First-principles data

Within rev-vdW-DF2, Ga6Al2Se5S3 (P3m1) (+3% biaxial strain in the (0001) plane) is found to have a hole effective mass (harmonic mean over directions) of 0.268 m_0, an E_strain of 14.02 meV per atom and a direction-averaged in-plane stress σip (positive for tension) of 3.103 GPa.

Within HSE06 hybrid DFT, trigonal Cl6 Cu1 Mn1 Rb2 (P-3m1, #164) (remark: doubtful) is found to have a net magnetic moment μ of 0.4 μB/atom.

Within MACE-MPA-0 (machine-learned potential), trigonal Hf1 Li8 Mn3 (P3m1, #156) (remark: not the ground state) is found to have an elastic constant C44 of 8.74 GPa, a Poisson's ratio νH in the Hill approximation of 0.361, a longitudinal wave speed cL in a polycrystal of 4.063 km/s, a shear sound speed (polycrystalline) of 1.892 km/s and a Debye temperature from elastic wave velocities of 252.2 K.

Within LAK, CoNiCuAl2 (P3m1) (at 3 GPa) is found to have a mean density of states in a window of roughly ±0.2 eV centred on EF of 0.526 states/eV per atom.